With r²SCAN+rVV10, we obtain for tetragonal SnAlAgSe4 (I-4) (remark: without LO-TO splitting) a highest zone-center phonon of 366 cm-1.
With r2SCAN meta-GGA, we obtain for CaNiGe (P4/nmm) (remark: without LO-TO splitting) a highest zone-center phonon of 227 cm-1.